Calculated properties

formula  space group  theory  result
Bi₃S₆Sb  P2₁/m, no. 11  HSE06  theoretical band gap 1.53 eV
InNOZn  Pmc2₁, no. 26  r2SCAN  elastic constant (C11) 235 GPa; elastic constant (C12) 121 GPa; elastic constant (C13) 103 GPa; elastic constant (C22) 190 GPa; elastic constant (C23) 91.4 GPa; elastic constant (C33) 187 GPa
GePd₅  Cmmm, no. 65  r2SCAN  states at the Fermi level 0.53 per eV per atom
Ca₂Cu₂Sn  C2/c, no. 15  r2SCAN  width of hyperbolic range 0.00 eV; mean interband ε2 from 800 to 2500 nm 42
Ag₂Sr₂Zn₃  C2/m, no. 12  r2SCAN  width of hyperbolic range 0.00 eV; mean interband ε2 from 800 to 2500 nm 35
I₄Na₂RbTl  P2/m, no. 10  r2SCAN+rVV10  mean Bader charge (Rb) 0.81 e; mean Bader charge (Na) 0.87 e; mean Bader charge (Tl) 0.59 e; mean Bader charge (I) -0.79 e
CsCaMnBr5  C2/c  r2SCAN+U+rVV10  electron mass (at 3° from the normal to the ab plane) 1.9 m_e; electron mass (along b) 2.2 m_e; electron mass (at 3° from a) 2.2 m_e
AcRb₂S₄Y  P2/m, no. 10  r2SCAN+SOC  valence spin splitting 0.00 meV; valence spin splitting coefficient α 0.00 eV Å; conduction spin splitting 0.00 meV; conduction spin splitting coefficient α 0.00 eV Å
YMg9Zn2  I41/amd  r2SCAN  volume 21.8 Å³ per atom
Hf2SnB  P63/mmc  r2SCAN  resistivity times mean free path along worst axis 67.6 ×10⁻¹⁶ Ω m²
HO₅SY  P2₁/c, no. 14  r2SCAN  elastic constant (C11) 153 GPa; elastic constant (C12) 55.8 GPa; elastic constant (C13) 55.7 GPa; elastic constant (C22) 97.3 GPa; elastic constant (C23) 23.5 GPa; elastic constant (C33) 142 GPa
AlRuU  P6̄2m, no. 189  r2SCAN  magnetisation 0.45 T; spin polarisation at Fermi level 16 %